Computed values

DFT-r2SCAN gives B20 AuBe a calculated density of 13.29 g/cc, a signed distance to the hull of all other phases (positive above) of -10 meV atom⁻¹, a cohesive energy per atom of 3.74 eV per atom and a DOS(EF) of 0.27 per eV per atom. DFT-r2SCAN predicts that PtGeSb in #14 has a calculated density of 10.48 g/cc, a cohesive energy per atom of 4.50 eV per atom and a DOS(EF) of 0.019 per eV per atom. DFT-r2SCAN gives LiMoO3 in #2 a calculated density of 4.73 g/cc, a signed distance to the hull of all other phases (positive above) of 61 meV atom⁻¹ and a cohesive energy per atom of 5.34 eV per atom. Experiment gives YbAg (Pm-3m) a density of 9.36 g/cm³ (high-temperature form, CsCl type, X-ray density, X-ray diffraction). r²SCAN+rVV10 predicts that YbAg in Pm-3m has a calculated density of 10.10 g/cc, a signed distance to the hull of all other phases (positive above) of -42 meV atom⁻¹, a cohesive energy per atom of 3.05 eV per atom and a DOS(EF) of 1.02 per eV per atom. DFT-r2SCAN predicts that monoclinic wolframite scandium niobate has a calculated density of 4.80 g/cc, a signed distance to the hull of all other phases (positive above) of -54 meV atom⁻¹ and a cohesive energy per atom of 7.00 eV per atom. DFT-r2SCAN predicts that LaMg2As2 in P-3m1 has a calculated density of 4.65 g/cc, a signed distance to the hull of all other phases (positive above) of 10 meV atom⁻¹, a cohesive energy per atom of 3.74 eV per atom and a DOS(EF) of 0.35 per eV per atom. r²SCAN+rVV10 predicts that Y2PdTe6 in #12 has a calculated density of 6.00 g/cc, a signed distance to the hull of all other phases (positive above) of 171 meV atom⁻¹, a cohesive energy per atom of 4.02 eV per atom and a DOS(EF) of 0.24 per eV per atom. DFT-r2SCAN gives BaNb2V2O10 in #166 a calculated density of 4.06 g/cc, a signed distance to the hull of all other phases (positive above) of 716 meV atom⁻¹, a cohesive energy per atom of 5.72 eV per atom and a DOS(EF) of 0.11 per eV per atom. DFT-r2SCAN predicts that Li2Pd in #191 has a calculated density of 4.79 g/cc, a signed distance to the hull of all other phases (positive above) of -22 meV atom⁻¹ and a DOS(EF) of 0.23 per eV per atom. r²SCAN+rVV10 predicts that La3GaN in #221 has a calculated density of 6.45 g/cc, a signed distance to the hull of all other phases (positive above) of -35 meV atom⁻¹, a cohesive energy per atom of 5.08 eV per atom and a DOS(EF) of 0.44 per eV per atom. DFT-r2SCAN predicts that Li2LaCu in #63 has a calculated density of 4.08 g/cc, a signed distance to the hull of all other phases (positive above) of 81 meV atom⁻¹, a cohesive energy per atom of 2.75 eV per atom and a DOS(EF) of 0.54 per eV per atom. DFT-r2SCAN predicts that Zr4PdCd in #123 has a calculated density of 7.59 g/cc, a signed distance to the hull of all other phases (positive above) of 1 meV atom⁻¹, a cohesive energy per atom of 4.96 eV per atom and a DOS(EF) of 0.72 per eV per atom. DFT-r2SCAN gives TiRuRhIn in F-43m a calculated density of 9.91 g/cc, a cohesive energy per atom of 5.37 eV per atom and a DOS(EF) of 0.104 per eV per atom. DFT-r2SCAN predicts that KSr(CO3)F in P-6m2 has a calculated density of 3.04 g/cc, a signed distance to the hull of all other phases (positive above) of 8 meV atom⁻¹ and a cohesive energy per atom of 5.41 eV per atom. DFT-r2SCAN predicts that CeRhSn in #189 has a calculated density of 9.13 g/cc, a signed distance to the hull of all other phases (positive above) of -78 meV atom⁻¹, a cohesive energy per atom of 5.15 eV per atom and a DOS(EF) of 1.43 per eV per atom. When NaNO3 (R-3c) is measured, the density is 2.257 g/cm³ (given as specific gravity) and the cohesive energy is 1795.4 kJ/mol, or 3.7216 eV per atom (enthalpy of atomisation at 298 K). DFT-r2SCAN predicts that NaNO3 (sodium nitrate) in #160 has a calculated density of 2.37 g/cc, a signed distance to the hull of all other phases (positive above) of 32 meV atom⁻¹ and a cohesive energy per atom of 3.85 eV per atom. In experiments on AgHgSI (high-temperature orthorhombic), the density is 6.67 g/cm³ (directly measured density). r²SCAN+rVV10 predicts that AgHgSI in #19 has a calculated density of 6.73 g/cc, a signed distance to the hull of all other phases (positive above) of -7 meV atom⁻¹ and a cohesive energy per atom of 2.37 eV per atom. DFT-r2SCAN gives AlReO5 in #9 a calculated density of 5.19 g/cc, a signed distance to the hull of all other phases (positive above) of 97 meV atom⁻¹ and a cohesive energy per atom of 5.80 eV per atom. r²SCAN+rVV10 predicts that SrCaInN in #63 has a calculated density of 4.44 g/cc, a signed distance to the hull of all other phases (positive above) of 9 meV atom⁻¹, a cohesive energy per atom of 3.70 eV per atom and a DOS(EF) of 0.29 per eV per atom. r²SCAN+rVV10 gives Ca3O2(OH)2 in R-3m a calculated density of 2.92 g/cc, a signed distance to the hull of all other phases (positive above) of 12 meV atom⁻¹ and a cohesive energy per atom of 5.11 eV per atom. DFT-r2SCAN predicts that La2Hg17 in #166 has a calculated density of 12.34 g/cc, a signed distance to the hull of all other phases (positive above) of 54 meV atom⁻¹, a cohesive energy per atom of 1.01 eV per atom and a DOS(EF) of 0.45 per eV per atom. r²SCAN+rVV10 gives Ge2OF2 in C2/m a calculated density of 4.19 g/cc, a signed distance to the hull of all other phases (positive above) of 71 meV atom⁻¹ and a cohesive energy per atom of 4.38 eV per atom. DFT (LDA) gives K2Au3Pb in #51 a calculated density of 9.08 g/cc and a DOS(EF) of 0.37 per eV per atom. r²SCAN+rVV10 gives SrAu2Ga5 in #99 a calculated density of 8.64 g/cc, a signed distance to the hull of all other phases (positive above) of -5 meV atom⁻¹, a cohesive energy per atom of 3.55 eV per atom and a DOS(EF) of 0.34 per eV per atom. DFT-r2SCAN gives LiGaF4 in #14 a calculated density of 4.04 g/cc and a cohesive energy per atom of 4.33 eV per atom. In experiments on Tl2SiF6 (Fm-3m), the density is 5.72 g/cm³. DFT-r2SCAN predicts that Tl2SiF6 (thallium hexafluorosilicate) in #225 has a calculated density of 6.08 g/cc, a signed distance to the hull of all other phases (positive above) of -53 meV atom⁻¹ and a cohesive energy per atom of 4.44 eV per atom. DFT-r2SCAN gives MgAlSiN3 in #9 a calculated density of 3.19 g/cc, a signed distance to the hull of all other phases (positive above) of 0 meV atom⁻¹ and a cohesive energy per atom of 5.51 eV per atom. DFT-PBE gives Pt2BeZn in #123 a calculated density of 14.73 g/cc, a signed distance to the hull of all other phases (positive above) of -11 meV atom⁻¹, a cohesive energy per atom of 4.64 eV per atom and a DOS(EF) of 0.21 per eV per atom. DFT-r2SCAN predicts that ZrCu2Si2 in #139 has a calculated density of 6.40 g/cc and a DOS(EF) of 0.20 per eV per atom. DFT-r2SCAN predicts that Ca2RhH7 in #166 has a calculated density of 2.27 g/cc and a cohesive energy per atom of 3.16 eV per atom. Measurements on PbV2O6 (Pnma) find a density of 5.88 g/cm³. DFT-r2SCAN gives PbV2O6 (lead metavanadate) in #12 a calculated density of 4.90 g/cc, a signed distance to the hull of all other phases (positive above) of 14 meV atom⁻¹ and a cohesive energy per atom of 5.53 eV per atom. r²SCAN+rVV10 gives K4O(O2) in #12 a calculated density of 2.46 g/cc, a signed distance to the hull of all other phases (positive above) of 9 meV atom⁻¹ and a cohesive energy per atom of 2.96 eV per atom.